compound  case  method  remark  La solution energy with hexagonal La₂O₃ and HF as sources and monoclinic HfO₂ and H₂O as sinks [eV per La]
freestanding (001)-oriented Hf₀.₅Zr₀.₅O₂ thin film 6 cation layers thick, cut from the ferroelectric orthorhombic Pca2_1 phase  polar axis c, Hf and Zr in alternate planes, 1×2 cell, with 2 × (OH⁻ added on the positive face and H⁺ added on the negative face), doped with 1 La for Hf and 1 F for O per 53 Å² cell, dopants in the outermost cation layer at the polarization's positive face  r2SCAN+rVV10  not checked against measurements  -2.397